Calculated properties

[HSE06 on r²SCAN geometries] low-density a-InGaZnO4 (ρ = 4.75 g/cm³), In atom (bonded to 5 O; 3.58 Å from the defect) at an O vacancy (charge +2; the missing O was bonded to 1 In, 1 Ga and 1 Zn; nearest metals Zn at 2.3 Å, In at 3.3 Å, Ga at 3.3 Å and In at 3.6 Å) (remark: such values missed their lab check, which had only other elements; a learned potential made the glass): nuclear quadrupole interaction constant C_Q(¹¹⁵In) = 134 MHz